ωB97M-V//ωB97X-D3(BJ) predicts that the gas-phase electron-impact dissociative ionization e + CFCl2I → CFCl2⁺ + I + 2e has a thermodynamic energy threshold E_thr at 0 K of 9.91 eV.
rev-vdW-DF2 predicts that HCHO* on Si-terminated C54-TiSi2(111) has a shortest C-Si distance (adsorbate C, surface Si) of 2.06 Å, a shortest C-Ti distance (adsorbate C, surface Ti) of 2.52 Å, a shortest O-Si distance (adsorbate O, surface Si) of 1.76 Å, a shortest O-Ti distance (adsorbate O, surface Ti) of 2.17 Å, a r(C–H) within the adsorbate of 1.10 Å and a r(C–O) within the adsorbate of 1.46 Å.